First-principles data

r²SCAN predicts that a neutral Re vacancy in NiRe2O8 (space group P-3m1) (33-atom cell) has a net spin moment of the cell of 7 μB and a largest spin moment on one atom of 1.710 μB.
r²SCAN+SOC gives Si on the C site ($\mathrm{Si_{C}}$) in hexagonal CGe$_{3}$Mo$_{5}$ (space group P6$_{3}$/mcm, #193) (1 in 4) a density of states within about 0.4 eV of the Fermi level of 0.752 states/eV per atom.
r²SCAN+rVV10 predicts that Co on the Mo site ($\mathrm{Co_{Mo}}$) in CGaMo$_{2}$ MAX phase (space group P6$_{3}$/mmc, #194) (1 in 16) has a substitution energy of 0.75 eV.
HSE gives the (100) surface plane of tetragonal Ge$_{2}$Nb$_{3}$ (space group P4/mbm, #127) (10.2 Å film) a calculated band gap of 0.00 eV.